Computed values

## Se2S (space group C2, monoclinic), +2.4% biaxial strain in the (010) plane, other dimensions held
MACE-MPA-0+D3(BJ) (machine-learned potential) results
elastic strain energy: 4.753 meV/atom
mean biaxial stress (tension positive): 1.077 GPa

## AgMn2GaTe4 (space group I-42m), on the lattice of AgZn2GaTe4
r²SCAN results
mean nearest-neighbour (NN) spacing: 2.640 Å
average distance from the Mn site to its 4 nearest neighbors: 2.687 Å

## La2In3Sn (space group Cm)
GGA-PBEsol results
cell volume per atom: 27.4 Å³ per atom

## Ti2CuAl3 (space group Cmmm)
HISS results
density of states N(E) averaged over approximately E_F ± 0.2 eV: 0.258 states/eV per atom